* monoclinic Ba₂BiTaO₆, (001) plane strained biaxially by +1%: PET-OMAD-S (machine-learned potential) volume per atom 15.7 Å³/atom
* Fe₅Pt₂Ni₃ (P4/mmm, no. 123), (001) plane strained biaxially by -0.5%: PBEsol volume per atom 11.9 Å³/atom
* BaPt2Ni2As6 (C2/c): PBE volume per atom 19.4 Å³/atom
* In2GaAlO6 (Cm): LDA volume per atom 11.3 Å³/atom
* HfZrN2 (P4/mmm): LDA volume per atom 11.3 Å³/atom
* CdZn₃Se₃Te (Cm, no. 8), -2.4% [010] uniaxial strain: Stillinger-Weber (force field) volume per atom 25.1 Å³/atom
* pyrochlore La₂Hf₂O₇: PBEsol volume per atom 14.0 Å³/atom
* Sr₂HfSnO₆ (I4/m, no. 87): PBEsol volume per atom 13.4 Å³/atom